First-principles data

PBE+U run on Ba2MnTeO6 in I4/mmm finished: a-axis lattice constant = 5.881 angstrom, lattice parameter c = 8.300 angstrom